First-principles data

The Agᵢ defect in 4H-SiC (#186) was studied in DD-RSH-CAM (remark: a lower state may be missing; this method missed its lab check on levels), where its zero phonon line (electron capture at charge +2) equals 2.81 eV, its relaxation energy (electron capture at charge +2) equals 0.55 eV, its mean phonon energy (electron capture at charge +2) equals 59 meV, its lower bound on the Huang Rhys factor (electron capture at charge +2) equals 9.2, its classical barrier to nonradiative capture (electron capture at charge +2) equals 2.34 eV and its emission peak if radiative (electron capture at charge +2) equals 2.26 eV.